DFT results

## Ag2Al [P-62m], neutral Ag-on-Al antisite (site 1 of 2), 27-atom cell, Al-rich
PBEsol results
remark: doubtful
formation energy: 0.19 eV

## Hf2GaAl3 [R-3m, No. 166], neutral aluminum-on-hafnium antisite defect, 24-atom supercell, referenced to the pure elements
r2SCAN+SOC results
formation energy: 2.03 eV

## W2Pt3Pd [Pmm2], neutral O interstitial, 36-atom cell, from the pure elements
PBEsol results
formation energy: 1.12 eV

## Sn2Ge5 [P1, No. 1], neutral germanium-on-tin antisite defect (site 2 of 4), tin-rich, 28 atoms/cell
r2SCAN+SOC results
remark: doubtful: it includes the strain energy of another functional's geometry
formation energy: -0.10 eV

## Hf2In4Ga [P4/mbm, No. 127], neutral gallium interstitial, 28-atom supercell, referenced to the pure elements
PET-MAD-S 1.6 (machine-learned potential) results
formation energy: 0.56 eV

## CrPd14Te [P4/mmm], neutral Te-on-Pd antisite (site 3 of 5), 32-atom cell, from the pure elements
HSE06 results
remark: doubtful: it includes the strain energy of another functional's geometry
formation energy: -1.99 eV

## Ti3Al7 [P-1, No. 2], neutral aluminum-on-titanium antisite defect (next to 10 Al and 2 Ti), aluminum-rich, 30 atoms/cell
PBEsol results
formation energy: 0.03 eV

## Ti3Ta2Ge3 [P6_3/mcm, No. 193], neutral vacant germanium site, 32-atom supercell, referenced to the pure elements
HSE06 results
remark: doubtful: it includes the strain energy of another functional's geometry
formation energy: 3.79 eV

## Ca3Sc3ZnS8 [R-3m, No. 166], neutral sulfur interstitial, 60-atom supercell, referenced to the pure elements
r²SCAN results
formation energy: 1.26 eV

## Ga6Al2P3As5 [Pm, No. 6], neutral gallium-on-aluminum antisite defect (site 1 of 2), 32-atom supercell, referenced to the pure elements
SevenNet-l3i5 (machine-learned potential) results
formation energy: 0.35 eV

## Mg15Si [P-6m2], neutral Mg vacancy (site 4 of 5), 48-atom cell, Si-rich
HSE06 results
remark: doubtful: it includes the strain energy of another functional's geometry
formation energy: 0.62 eV

## Mg2PtPd3 [Cmmm], neutral Pt-on-Mg antisite, 36-atom cell, from the pure elements
MACE-MPA-0 (machine-learned potential) results
formation energy: 1.42 eV

## Ti3Rh4Au [R-3m, No. 166], neutral gold-on-rhodium antisite defect (11-fold site), 32-atom supercell, referenced to the pure elements
r²SCAN results
formation energy: 1.38 eV

## LaZrGe [P4/nmm, No. 129], neutral lanthanum interstitial, 24-atom supercell, referenced to the pure elements
r2SCAN+D3(BJ)+SOC results
remark: doubtful: it includes the strain energy of another functional's geometry
formation energy: 1.44 eV

## Tl2Cr2PbO8 [R-3m], neutral Cr vacancy, 26-atom cell, from the pure elements
LDA results
remark: doubtful: it includes the strain energy of another functional's geometry
formation energy: 10.64 eV

## PdNi2Se2 [C2/m], neutral Pd vacancy (site 1 of 3), 40-atom cell, from the pure elements
r²SCAN results
formation energy: 0.60 eV

## CuGeAsSe [R3m, No. 160], neutral copper-on-arsenic antisite defect, 28-atom supercell, referenced to the pure elements
optB86b-vdW results
remark: doubtful: it includes the strain energy of another functional's geometry
formation energy: 0.90 eV

## Hf4Ti2Al3C3 [C2/c, No. 15], neutral aluminum-on-titanium antisite defect, 24-atom supercell, referenced to the pure elements
AM05 results
remark: doubtful: it includes the strain energy of another functional's geometry
formation energy: 2.12 eV

## Mg2CuAs2O8 [P-1, No. 2], neutral vacant oxygen site (site 4 of 4), 26-atom supercell, referenced to the pure elements
HSE06 results
formation energy: 3.05 eV

## YRu2GeC [Cmcm, No. 63], neutral carbon interstitial, 30-atom supercell, referenced to the pure elements
PBEsol results
formation energy: 1.61 eV

## Ga4Al4P7As [R3m], neutral Ga vacancy (site 1 of 4), 48-atom cell, from the pure elements
PBEsol results
formation energy: 4.30 eV

## Cd5S2Se3 [I-4m2, No. 119], neutral vacant cadmium site (next to 4 S), 30-atom supercell, referenced to the pure elements
PBEsol results
formation energy: 3.95 eV

## TiTa3Nb2C3 [P3m1, No. 156], neutral vacant tantalum site (site 1 of 3), 36-atom supercell, referenced to the pure elements
r2SCAN+rVV10 results
remark: doubtful: it includes the strain energy of another functional's geometry
formation energy: 6.16 eV

## La4PdAg3 [Pmm2, No. 25], neutral vacant silver site (site 1 of 3), 32-atom supercell, referenced to the pure elements
HSE06 results
remark: doubtful: it includes the strain energy of another functional's geometry
formation energy: 0.86 eV